Within r2SCAN+rVV10, the etch step (*O)2SiF(OH) + HCl(g) → (*O)SiClF(OH) + *OH (HCl breaking the Si-O back bond) on amorphous SiO2 with 4.1 OH per nm² (at a site where one Si atom starts bonded to F at 1.59, O at 1.59, O at 1.61, O at 1.63 Å, 1.45 nm² cell) (remark: one patch of a glass that a learned potential made; one site of one small amorphous model; the reference surface relaxed to a lower form; the surface is metastable, as it has a lower form) is found to have a ZPE correction to the activation energy from the adsorbed state of 0.06 eV, a ΔZPE of the transition state relative to the separated reactants of 0.12 eV, a zero-point vibrational energy correction to the adsorption energy before reaction of 0.06 eV and a ZPE(product) − ZPE(separated reactants) of 0.11 eV.
The etch step (*Si)2(*SiF)GeF + F(g) → (*Si)2GeF2 + *SiF• (F• breaking the Ge-Si dimer bond, from the Ge side) on Si0.5Ge0.5(100)-(2×1), with one F on each dimer atom (at a site where one Ge atom starts bonded to F at 1.74, Si at 2.40, Si at 2.41, Si at 2.46 Å, 1.22 nm² cell) was studied in r2SCAN+rVV10 (remark: its electronic state is in doubt; one random arrangement of the alloy), where its vibrational zero-point correction to ΔE‡, relative to the first structure on the path equals -0.01 eV and its ΔZPE of the transition state relative to the separated reactants equals 0.03 eV.